DFT results

compound & symmetry & case & functional & remark & density of states within about 0.4 eV of the Fermi energy [states/eV per atom] \\
\hline
TiTaNbC$_3$ & P3m1, No. 156 & vanadium substituting for tantalum, on 1 of 4 sublattice sites & PBE & - & 0.344 \\
TiCrC2 & R-3m & - & r²SCAN+rVV10 & - & 0.555 \\
delta′-Ti$_2$N & I4$_1$/amd, No. 141 & neutral titanium self-interstitial, calculated in a cell of 30 atoms & r2SCAN & - & 0.526 \\
CoPt3Ge2Si2 & Pm & neutral Pt-on-Co antisite, 32-atom cell & r2SCAN & - & 0.247 \\
fluorite-type CoSi2 & Fm-3m & neutral Co interstitial, 24-atom cell & LDA & - & 0.342 \\
MoSi$_3$C$_4$ & P3m1, No. 156 & - & GFN1-xTB (tight binding) & - & 0.377 \\
Ag$_3$AsS$_4$ & P$\bar{4}$3m, No. 215 & silicon substituting for arsenic, on 1 of 4 sublattice sites & PBE & doubtful & 0.234 \\
In$_4$AlN$_2$Sb$_3$ & Cm, No. 8 & - & PBE & - & 0.254 \\